InB3N4 in P-43m was studied in DFT-PBEsol (remark: without LO-TO splitting), where its top optical phonon equals 994 cm-1. Within SevenNet-0+D3(BJ) (machine-learned potential), O1-NiO2 in P-3m1 (remark: without LO-TO splitting) is found to have a top optical phonon of 527 cm-1. intermetallic TiRuCoGa in No. 216 (at 2 GPa) was studied in DFT-HSE06 (remark: without LO-TO splitting), where its top optical phonon equals 279 cm-1. Within PET-OMAD-S (machine-learned potential), PdCaF$_6$ (palladium calcium fluoride) in No. 148 (remark: without LO-TO splitting) is found to have a top optical phonon of 578 cm-1. VP$_4$ (vanadium phosphide) in No. 15 was studied in PET-OMat-S (machine-learned potential) (remark: without LO-TO splitting), where its top optical phonon equals 466 cm-1. Within PBEsol+SOC, half-Heusler MgPtSb (remark: without LO-TO splitting) is found to have a top optical phonon of 243 cm-1. intermetallic Mo$_2$NiGa in No. 216 (on the lattice of Fe2NiGa) was studied in HSEsol (remark: without LO-TO splitting), where its top optical phonon equals 325 cm-1. Within rigid-ion Morse (force field), Ba4SiGeO8 in Pmn21 (at 8 GPa) (remark: without LO-TO splitting) is found to have a top optical phonon of 961 cm-1. KRbRuS$_2$Cl$_4$ in No. 119 was studied in DFT-PBEsol (remark: without LO-TO splitting), where its top optical phonon equals 451 cm-1. Sc$_2$InAl$_2$N$_5$ (scandium indium aluminum nitride) in No. 166 (-3.6% biaxial strain in the (0001) plane) was studied in DFT-PBEsol (remark: without LO-TO splitting), where its top optical phonon equals 760 cm-1. intermetallic Nb$_2$Pd in No. 140 (-2.4% biaxial strain in the (001) plane) was studied in DFT-PBEsol (remark: without LO-TO splitting), where its top optical phonon equals 291 cm-1. TiNiCuSi$_2$ (titanium nickel copper silicide) in No. 119 was studied in HISS (remark: without LO-TO splitting), where its top optical phonon equals 588 cm-1.